First-principles data

DFT-r2SCAN run on W2O3(PO4)2 in #62 finished: mean on site force constant (W) = 803 N/m, mean on site force constant (P) = 986 N/m, mean on site force constant (O) = 360 N/m
DFT-r2SCAN run on Cr4AlB6 in Cmmm finished: mean on site force constant (Cr) = 265 N/m, mean on site force constant (Al) = 170 N/m, mean on site force constant (B) = 295 N/m
DFT-r2SCAN run on SrNi2P2 in I4/mmm finished: mean on site force constant (Sr) = 69 N/m, mean on site force constant (Ni) = 121 N/m, mean on site force constant (P) = 149 N/m
r2SCAN+U run on CrTiO3 in #1 finished: mean on site force constant (Cr) = 339 N/m, mean on site force constant (Ti) = 276 N/m, mean on site force constant (O) = 216 N/m
DFT-r2SCAN run on AgZn2InS4 in #121 finished: mean on site force constant (Ag) = 53 N/m, mean on site force constant (Zn) = 98 N/m, mean on site force constant (In) = 165 N/m, mean on site force constant (S) = 141 N/m
r2SCAN+rVV10 run on Ca2ZnBiSb in #36 finished: mean on site force constant (Ca) = 63 N/m, mean on site force constant (Zn) = 65 N/m, mean on site force constant (Bi) = 84 N/m, mean on site force constant (Sb) = 101 N/m
r2SCAN+rVV10 run on cubic Rb2S finished: mean on site force constant (Rb) = 31 N/m, mean on site force constant (S) = 47 N/m
r2SCAN+rVV10 run on Rb2CdCl2F2 in I4/mmm finished: mean on site force constant (Rb) = 41 N/m, mean on site force constant (Cd) = 140 N/m, mean on site force constant (Cl) = 55 N/m, mean on site force constant (F) = 60 N/m
DFT-r2SCAN run on FeAsP in P21/c finished: mean on site force constant (Fe) = 294 N/m, mean on site force constant (As) = 223 N/m, mean on site force constant (P) = 224 N/m
DFT-r2SCAN run on Ba2SrTeO6 in #148 finished: mean on site force constant (Ba) = 84 N/m, mean on site force constant (Sr) = 174 N/m, mean on site force constant (Te) = 738 N/m, mean on site force constant (O) = 184 N/m
r2SCAN+rVV10 run on Hg4TeS3 in Pmn21 finished: mean on site force constant (Hg) = 65 N/m, mean on site force constant (Te) = 110 N/m, mean on site force constant (S) = 108 N/m
DFT-r2SCAN run on KTlO2 in #166 finished: mean on site force constant (K) = 55 N/m, mean on site force constant (Tl) = 184 N/m, mean on site force constant (O) = 107 N/m